AlNbO4 (aluminium niobate) in #60, electrons in the conduction band by r2SCAN + SOC -> Seebeck coefficient at 300 K and a carrier concentration of 1e+18 cm⁻³ -618 uV/K, Seebeck coefficient at 300 K and a carrier concentration of 1e+19 cm⁻³ -420 uV/K, Seebeck coefficient at 300 K and a carrier concentration of 1e+20 cm⁻³ -228 uV/K, Seebeck coefficient at 300 K and a carrier concentration of 1e+21 cm⁻³ -73 uV/K
C6H3KN2O4 in Cc, electrons by r2SCAN + SOC -> Seebeck coefficient at 300 K and a carrier concentration of 1e+18 cm⁻³ -630 uV/K, Seebeck coefficient at 300 K and a carrier concentration of 1e+19 cm⁻³ -432 uV/K, Seebeck coefficient at 300 K and a carrier concentration of 1e+20 cm⁻³ -239 uV/K, Seebeck coefficient at 300 K and a carrier concentration of 1e+21 cm⁻³ -81 uV/K
AlVO4 (aluminum orthovanadate) in #186 by r2SCAN -> refractive index n⊥ for polarisation normal to c 1.562, refractive index for light polarized along the c axis 1.566
Sr2Ni(SeO3)2Cl2 in #14 by r2SCAN+U -> rms displacement of Se along the a axis at 298 K 0.081 Å, root mean square displacement (RMSD) of Se along the crystallographic b axis at 298 K 0.095 Å, rms vibrational amplitude of selenium in the c direction at 298 K 0.087 Å, rms displacement of Cl along the a axis at 298 K 0.126 Å, root mean square displacement (RMSD) of Cl along the crystallographic b axis at 298 K 0.110 Å, rms vibrational amplitude of chlorine in the c direction at 298 K 0.119 Å
Mg2Sn2AsP3 in #5 by r2SCAN+rVV10 -> ω_max 385 cm-1, highest LO phonon frequency at Γ 385 cm-1, phonon band center 219 cm-1, first-moment Debye temperature 420 K, widest gap in the phonon density of states 22 cm-1, vibrational energy at 0 K 40.7 meV per atom
AlPSe4 in #112 by r2SCAN+rVV10 and r2SCAN -> elastic constant C11 58.5 GPa, elastic constant C12 2.4 GPa, elastic constant C13 12.5 GPa, elastic constant C33 19.0 GPa, elastic constant C44 11.7 GPa, elastic constant C66 2.6 GPa
MnGa2AlS6 in #15, T/K = 600 by r2SCAN -> intragranular κ_lat along the a axis (grain size 100 nm) 1.4 W/mK, κL ∥ b (within one 100 nm grain) 1.5 W/mK, intragrain lattice thermal conductivity along c for a grain size of 100 nm 1.8 W/mK
Ba2SnTe3 in #15, electrons in the conduction band by HSE06 + SOC -> Seebeck coefficient at 900 K and a carrier concentration of 1e+18 cm⁻³ -677 uV/K, Seebeck coefficient at 900 K and a carrier concentration of 1e+19 cm⁻³ -479 uV/K, Seebeck coefficient at 900 K and a carrier concentration of 1e+20 cm⁻³ -284 uV/K, Seebeck coefficient at 900 K and a carrier concentration of 1e+21 cm⁻³ -114 uV/K